Calculated properties

When Si on the B site next to C on the B site in zinc-blende boron nitride (charge +1, spin 1/2, about Cs symmetry, nucleus: B with 4 N at 1.55 to 1.61 Å, 2.58 Å from the atom with the most spin, mean of 2 alike) is calculated with r²SCAN on HSE06 geometries (remark: this charge is never the stable one; in a test radical the isotropic part was over 25% off the all-electron value), the isotropic ¹¹B hyperfine coupling a is 5.49 MHz and the axial ¹¹B hyperfine coupling b (A∥ = a + 2b) is 1.26 MHz.